Calculations on Zn2SeS (space group #156) with r2SCAN yield a highest longitudinal-optic (LO) polar mode frequency of 334 cm-1.
Calculations on SnPtS (space group #29) with r2SCAN yield a phonon frequency ω of the mode with the highest Raman intensity of 313 cm-1, a percent of the area under the Raman spectrum due to the strongest band of 29, a Raman efficiency of the strongest peak of 9200 ×10⁻⁹ per cm per sr, a total Raman scattering efficiency of 32000 ×10⁻⁹ per cm per sr and an average electronic dielectric constant of 16.94.